With HSE06@PBE, we obtain for a sheet of BiInSb4Te9 (-1.6% biaxial strain in its plane) (remark: doubtful: the k-points may have missed a band edge, or a crossing of bands) a computed E_gap of 0.66 eV.

Calculations on RbPb2O6I (Fm-3m) with PBE yield an electron band mass of 0.40 m_e.